Simulation summary

compound & space group & system & functional & remark & calculated band gap [eV] & experiment \\
\hline
HfMoZr₄N₆ & Pm, monoclinic & +2.4% uniaxial strain parallel to [001] & PBEsol+DMFT & - & 0.00 & - \\
CaGaSn & P63/mmc & - & HSE & - & 0.00 & - \\
Mg2HgMnTe4 & P3m1 & - & GGA-PBEsol & not the ground state & 0.34 & - \\
YPt2Pb & P63/mmc & - & optB88-vdW & - & 0.00 & - \\
BiAsOS₂ & P4/nmm, tetragonal & lattice fixed to that of BiSbOS₂ & rev-vdW-DF2 & - & 0.69 & - \\
Ti₃MoSi₄ & Pmmm, orthorhombic & - & HSE & - & 0.00 & - \\
Mg₃HgS₃Se & Amm2, orthorhombic & lattice fixed to that of Cd₃HgS₃Se & GGA-PBEsol & - & 1.34 & - \\
cobalt monoboride (CoB) & P6̄m2, hexagonal & - & HSE & - & 0.00 & CoB (Pnma): band gap 0 eV (a metal, no gap) \\
MnPtCo3Ni3 & Amm2 & on the lattice of MnFeCo3Ni3 & GGA-PBEsol & - & 0.00 & - \\
NaInGa₄Se₈ & P4̄2m, tetragonal & lattice fixed to that of CuInGa₄Se₈ & TASK & - & 1.88 & - \\
V₃GeN & Cmcm, orthorhombic & (001)-plane biaxial strain: +3.6%, cell clamped out of plane & r²SCAN & - & 0.00 & - \\
barium hexafluorostannate (BaSnF₆) & Fm3̄m, cubic & - & B3LYP & - & 8.28 & - \\
ScIrCoSn & F4̄3m, cubic & - & v2-sregTM & - & 0.00 & - \\
CrSeBr & C2/m & on the lattice of CrTeBr & PBEsol+DMFT & - & 1.14 & - \\
Cs2NaCrF6 & Fm-3m & - & B1WC & - & 4.96 & - \\
SrCu₃InS₄ & Ama2, orthorhombic & - & revTPSS & - & 0.76 & - \\
Ti₄Al₃ & P6/mmm, hexagonal & ε = +2% along [112̄0], all other strain components zero & HSE & - & 0.00 & - \\
IrPd3 & Pm-3m & on the lattice of IrRh3 & HSE & - & 0.00 & - \\
Ag₄AlSnSb₂ & P4̄m2, tetragonal & lattice fixed to that of Ag₄InSnSb₂ & HSE & - & 0.00 & - \\
Rb₂K₂Mg₂SnSi & Amm2, orthorhombic & - & r²SCAN & - & 0.40 & - \\
InSnO₃ & P3̄1m, trigonal & - & DD-r²SCANH & - & 2.94 & - \\
Mg₂Pb₃S₃Se₂ & Imm2, orthorhombic & (001)-plane biaxial strain: -1% & HSE & - & 0.88 & - \\
Sc₃CrHf₃N₈ & R3̄m, rhombohedral & - & MVS & - & 0.00 & - \\
CaNaAuGeS₄ & C2, monoclinic & - & HSE & - & 2.87 & - \\
CuTl₅ & P4/mmm, tetragonal & - & HSE & - & 0.00 & - \\
MnFe₂MgN & P4/mmm, tetragonal & (001)-plane biaxial strain: +2% & SOGGA & - & 0.00 & - \\
strontium peroxide (SrO₂) & I4/mmm, tetragonal & -2% uniaxial strain parallel to [100] & OFR2 & - & 2.86 & - \\
Ir₂Cu₃Al₃ & P3m1, trigonal & (0001)-plane biaxial strain: +1.5% & GGA-PBEsol & - & 0.00 & - \\
C18H14O2S2 & P-1 & at 2 GPa & SCC-DFTB+LJ (tight binding) & - & 1.25 & - \\
V₂Sb & I4/mmm, tetragonal & - & rSCAN & - & 0.00 & - \\
alpha-GeSe & Pnma & at 2 GPa & HSE12 & - & 1.44 & GeSe (orthorhombic, Pnma) at ambient pressure: band gap 1.1 eV (indirect) \\
Ni₂Ir₄GaAl & P4/mmm, tetragonal & - & DFT-LDA & - & 0.00 & - \\